First-principles data

compound & system & method & remark & result \\
\hline
CHCHC adsorbed on Ir(211) & - & r²SCAN+rVV10//rev-vdW-DF2 & the same calculation in rev-vdW-DF2 missed its lab check & reaction energy of formation from gaseous CH₄ and gaseous H₂ 2.26 eV \\
F on O's site in amorphous InGaZnO4 of low density (5.53 g/cm³) & at an O site originally bonded to Zn at 1.98 Å, In at 2.15 Å, In at 2.40 Å, In at 2.40 Å, Fermi level at the conduction band minimum, against ½F2 and ½O2 & DD-PBE0 & a learned potential made the glass; not checked against measurements; one site in one model & formation energy in charge state +1 -1.19 eV; formation energy in charge state -1 -0.70 eV \\
O vacancy near the amorphous ZrO₂/amorphous Al₂O₃ interface & with the Fermi level at the a-ZrO₂ VBM and O₂ molecules as reference state, 0.9 Å into a-Al₂O₃ from interface 1, bonds to 2 aluminum and 1 zirconium & HSE06 & one site in one model; includes a wider rearrangement of the stack; not converged with the cell's size; a lower structure may be missing; not checked against measurements & defect formation energy in charge state +2 -2.02 eV \\
MoF₂ on Mo(110) with 8.0 preadsorbed N atoms per nm² & lateral cell area: 1.12 nm² & optB88-vdW//rev-vdW-DF2 & the same calculation in rev-vdW-DF2 missed its lab check on clean surfaces; the surface itself rearranges & formation energy (reference species: Mo(s), HF(g), H₂(g)) -2.18 eV; adsorption energy difference from the bare surface (positive if weaker) 0.00 eV \\
Ti(HBr)(NH)Br adsorbed on TiN(100) exposing both N and Ti atoms & - & r²SCAN+rVV10//rev-vdW-DF2 & the same calculation in rev-vdW-DF2 missed its lab check & reaction energy to form it from solid titanium and gaseous HBr, NH₃ and H₂ -3.30 eV \\
substitutional chlorine impurity (Cl_O) in amorphous In₂O₃ & EF = EC, relative to ½Cl₂ and ½O₂, O site with In neighbors at 2.09, 2.14, 2.21 and 2.27 Å in the pristine host & r²SCAN & a learned potential made the glass; not checked against measurements; one site in one model; in a larger cell the conduction band may take its electrons; includes a lasting rearrangement of the glass & formation energy in charge state -1 3.21 eV \\
substitutional N on the O site in amorphous Ga-Zn-O (Ga:Zn = 2:1) & O site, originally CN = 3 with r(O–Ga) = 1.82, 1.84 Å and r(O–Zn) = 1.95 Å, EC − EF = 0, w.r.t. ½N₂ and ½O₂ & HSE06 (relaxed in HSE06) & a learned potential made the glass; not checked against measurements, and a related check on crystals missed; one site in one model & formation energy in charge state +1 6.11 eV; formation energy in charge state 0 4.60 eV; formation energy in charge state -1 3.51 eV \\
interstitial O atom in the vicinity of the a-SiO₂/a-InGaZnO₄ interface & 3.0 Å into the amorphous InGaZnO4 from interface 2, bonded to 1 In + 1 O at charge +1, bonded to 3 In at charge -2, Fermi level at the VBM of amorphous InGaZnO4, against O2 molecules & HISS & one site in one model; not checked against measurements & defect formation energy in charge state -1 4.16 eV \\